DFT results

Ga3ScN4 (Cm) was studied in r²SCAN, where its elastic constant (C44) equals 70.1 GPa, its elastic constant (C55) equals 76.9 GPa, its elastic constant (C66) equals 75.5 GPa, its elastic constant (C15) equals 2.4 GPa, its elastic constant (C25) equals -6.9 GPa and its elastic constant (C35) equals -5.6 GPa.
Within r²SCAN, BaMo2O11Se2 (Cmc2_1) is found to have an elastic constant (C44) of 24.8 GPa, an elastic constant (C55) of 39.8 GPa and an elastic constant (C66) of 31.3 GPa.
Within r²SCAN, BiLa2O5 (C2) is found to have an elastic constant (C46) of -14.5 GPa.
Within r²SCAN+rVV10 and r²SCAN, BiAuSrBa (F-43m) is found to have an elastic constant (C11) of 75.0 GPa, an elastic constant (C12) of 19.2 GPa and an elastic constant (C44) of 13.8 GPa.